DFT results

r²SCAN+rVV10 on rescaled r²SCAN geometries predicts that O bound to the Nb vacancy in NbN [P-6m2] (remark: not checked against measurements) has a log10 of the vacancy-to-host-atom ratio at which half of the oxygen is trapped at 100 °C of -12.9, a log10 of the vacancy-to-host-atom ratio at which half of the oxygen is trapped at 400 °C of -7.6 and a log10 of the vacancy-to-host-atom ratio at which half of the oxygen is trapped at 800 °C of -5.1.